Computed values

Compound & Theory & Self-trapping energy [eV] & Hopping barrier [eV] & Optical depth [eV] \\
\hline
hole in MgO & PBEsol with a tuned U & 0.254 & 0.370 & 1.84 \\